1. Al adatom on W(100): transition-state theory on r2SCAN+rVV10 (remark: this method missed its lab check on barriers; the slab's magnetism may be an artefact) per-path rate constant for hopping in the direction with the second-lowest barrier at 25 °C 2.3e-17 s⁻¹, per-path rate constant for hopping in the direction with the second-lowest barrier at 100 °C 2e-11 s⁻¹, per-path rate constant for hopping in the direction with the second-lowest barrier at 250 °C 0.00012 s⁻¹, per-path rate constant for hopping in the direction with the second-lowest barrier at 400 °C 0.66 s⁻¹
2. isolated P adatom on clean m-HfO2(-111): transition-state theory on rev-vdW-DF2 with r2SCAN+rVV10's prefactor (remark: the same calculation in r2SCAN+rVV10 missed its lab check on barriers) per-path rate constant for hopping in the direction with the second-lowest barrier at 25 °C 4e-09 s⁻¹, per-path rate constant for hopping in the direction with the second-lowest barrier at 100 °C 6.6e-05 s⁻¹, per-path rate constant for hopping in the direction with the second-lowest barrier at 250 °C 4.3 s⁻¹, per-path rate constant for hopping in the direction with the second-lowest barrier at 400 °C 2000 s⁻¹
3. isolated H adatom on clean m-ZrO2(-111): transition-state theory on r2SCAN+rVV10 (remark: this method missed its lab check on barriers; it may desorb before it hops; the saddle lies beneath the surface; may depend on the cell and k-mesh) per-path rate constant for hopping in the direction with the second-lowest barrier at 25 °C 4.8e-20 s⁻¹, per-path rate constant for hopping in the direction with the second-lowest barrier at 100 °C 1.5e-13 s⁻¹, per-path rate constant for hopping in the direction with the second-lowest barrier at 250 °C 3.8e-06 s⁻¹, per-path rate constant for hopping in the direction with the second-lowest barrier at 400 °C 0.047 s⁻¹
4. isolated S atom on pristine Pnma-NiSi(010) (b < a, c): transition-state theory on RPBE with r2SCAN+rVV10's prefactor (remark: the same calculation in r2SCAN+rVV10 missed its lab check on barriers; probably depends on the cell's size; the thin slab distorts; the surface is metastable, as it has a lower form) per-path rate constant for hopping in the direction with the second-lowest barrier at 25 °C 8e-07 s⁻¹, per-path rate constant for hopping in the direction with the second-lowest barrier at 100 °C 0.0049 s⁻¹, per-path rate constant for hopping in the direction with the second-lowest barrier at 250 °C 100 s⁻¹, per-path rate constant for hopping in the direction with the second-lowest barrier at 400 °C 25000 s⁻¹